Crystal & Space group & Case & Functional & Remark & Average outward breathing displacement of the defect's nearest neighbours [Å] & Greatest distance moved by any host atom [Å] \\
\hline
RbFeSe$_2$ & C2/c & neutral vacancy on the Rb sublattice, 32-atom cell & DFT-r2SCAN & - & 0.033 & 0.177 \\
ordered Hf$_{1.5}$Ti$_{0.5}$CN & C2/m & neutral vacancy on the Hf sublattice (site 3 of 4), 48-atom cell & DFT-r2SCAN & - & 0.135 & 0.157 \\
W3Mo & I4/mmm & neutral Mo vacancy, 32-atom cell & DFT-r2SCAN & - & -0.024 & 0.035 \\
Zr$_3$Ta$_2$AlC$_2$ & P3m1 & neutral vacancy on the Zr sublattice (site 2 of 3), 32-atom cell & DFT-r2SCAN & - & 0.108 & 0.108 \\
NbIrNi$_4$ & F-43m & neutral Ni-on-Ir antisite, 24-atom cell & DFT-r2SCAN & - & -0.008 & 0.015 \\
CaIr$_2$Si & I4$_1$/amd & neutral vacancy on the Ca sublattice, 32-atom cell & DFT-r2SCAN & - & -0.084 & 0.586 \\
ordered Ba$_{0.5}$Sr$_{0.5}$Te & P4/mmm & neutral vacancy on the Ba sublattice, 32-atom cell & DFT-r2SCAN & - & -0.001 & 0.042 \\
ordered Sn$_{0.5}$Ge$_{0.5}$ & Cm & neutral vacancy on the Sn sublattice (next to 3 Ge and 1 Sn), 36-atom cell & DFT-r2SCAN & doubtful: a label or description may not fit the structure that was computed & -0.670 & 2.401 \\
Pt2BiSe3 & R-3m & neutral Pt vacancy (6-fold site), 48-atom cell & r2SCAN+D3(BJ) & - & 0.409 & 1.327 \\
Mn$_2$FePdNi$_8$ & Amm2 & neutral Fe-on-Ni antisite (site 5 of 5), 24-atom cell & DFT-r2SCAN & - & 0.014 & 0.087 \\
Mg2Pd5Au5 & C2/m & neutral Mg vacancy, 36-atom cell & DFT-r2SCAN & - & -0.024 & 0.074 \\
Fe$_6$AlGe & P-6m2 & neutral Al-on-Fe antisite (site 2 of 2), 24-atom cell & DFT-r2SCAN & - & 0.021 & 0.076 \\
AgHS & C2/m & neutral vacancy on the S sublattice, 24-atom cell & DFT-r2SCAN & - & -1.319 & 1.323 \\
Ca$_5$SbP$_2$ & I4/mcm & neutral Sb-on-Ca antisite (3-fold site), 32-atom cell & DFT-r2SCAN & - & 0.206 & 0.496 \\
ordered Sc$_{0.8}$In$_{0.2}$N & R-3m & neutral vacancy on the Sc sublattice (site 2 of 2), 30-atom cell & DFT-r2SCAN & - & 0.160 & 0.172 \\
MgV4O8 & Pm & neutral Mg-on-V antisite (site 4 of 4), 26-atom cell & DFT-r2SCAN & - & 0.062 & 0.282 \\